We ran DFT (PBEsol) on RhNiAl2 (Cm) and found that its lowest zone-centre optic mode frequency (negative when imaginary) is 147.4 cm⁻¹, its electron-phonon coupling parameter is 0.254 and its electron mean free path λ (300 K) is 11.34 nm.

When tetragonal Al2Co3Si (P4/mmm, tetragonal) is calculated with DFT (r2SCAN), the ΔH_f is -0.5 eV atom⁻¹.

When rhombohedral C2Ge5Si3 (R3m, rhombohedral) is calculated with HSE03, the calculated electronic band gap is 0.0 eV.

When Pt3Ag (Cmmm) is calculated with PET-OMat-S (machine-learned potential) (remark: without LO-TO splitting), the maximum zone-center phonon frequency (no LO-TO splitting) is 201 cm⁻¹.